{"formula": "partially Br-substituted Si(111):H (one H per top Si atom, 2.6 H nm⁻² exchanged for Br)", "case": "simulation cell with a 1.15 nm² cross-section parallel to the surface", "xc": "r2SCAN+rVV10", "remark": "from a provisional projection", "baseline mean ICOHP per surviving Si–Si back bond, prior to modification, surface Si that goes on to bond 1 added Br [eV]": -5.55, "post-modification mean ICOHP of surviving Si-Si back bonds at surface Si bonded to 1 added Br [eV]": -5.56}